First-principles data

YScAlN₃ in Pmmm by PBE (remark: doubtful: the cell and its end members may not have kept one structure) → energy of mixing from YSc2N3 and YAl2N3 in the Pmmm structure 17.99 meV/atom